compound & system & functional & remark & smallest-magnitude principal value of the ²⁹Si hyperfine tensor [MHz] & ²⁹Si A-tensor principal component of second-largest magnitude [MHz] & largest-magnitude principal value of the ²⁹Si hyperfine tensor [MHz] \\
\hline
diamond cubic Si & substitutional B paired with a Fe interstitial (B_Si–Fe_i), charge +1, spin 2, about Cs symmetry, nucleus: Si with 4 Si at 2.36 to 2.42 Å and 1 Fe at 2.74 Å, 2.74 Å from the atom with the most spin & DFT-HSE06 & the isotropic part lacks core polarization & -5.28 & -6.98 & -10.2 \\
4H-SiC & Si monovacancy paired with a F interstitial (V_Si–F_i), 4H polytype, charge -1, spin 1, on the hexagonal site of Si, about Cs symmetry, nucleus: Si with 4 C at 1.82 to 1.90 Å, 1.82 Å from the atom with the most spin, mean of 4 alike & DFT-HSE06 & the isotropic part lacks core polarization & 12.3 & 12.6 & 13.2 \\
β-Si3N4 & Si-site Pt (PtSi), charge -1, spin 1/2, about C1 symmetry, nucleus: Si with 4 N at 1.66 to 1.74 Å, 3.11 Å from the atom with the most spin & DFT-HSE06 & the isotropic part lacks core polarization & -4.55 & -5.04 & -7.52 \\
low quartz (SiO2) & Si-site Pt (PtSi), charge +1, spin 1/2, about C2 symmetry, nucleus: Si with 4 O at 1.59 to 1.68 Å, 3.13 Å from the atom with the most spin, mean of 2 alike & DFT-HSE06 & the ground state is unsure; the isotropic part lacks core polarization & 1.60 & 2.20 & 2.49 \\